Compound, Symmetry, System, Functional, Remark, Saddle-point energy relative to the unreconstructed defect (along c) [eV]
tetragonal dizirconium silicide, "I4/mcm, tetragonal", zirconium–silicon divacancy, RPBE, the same calculation in r2SCAN missed its lab check on diffusion in compounds; its lowest form is 2 × Si vacancy plus Si on Zr's site, 0.82